Computed values

r²SCAN run on HfTiZr4Si4 (P4/m) finished: average volume per atom = 18.1 Å³/atom
SevenNet-0 (machine-learned potential) run on MgGeZnSe3 (P3m1), at 1.5 GPa finished: average volume per atom = 20.8 Å³/atom
r²SCAN run on orthorhombic Ba3ZrTi2O9 (barium zirconium titanium oxide) (#25), +1% (010) biaxial strain finished: average volume per atom = 13.9 Å³/atom
HSE06+D3 run on Mg2Al2Se3Te2 (P-3m1) finished: average volume per atom = 25.9 Å³/atom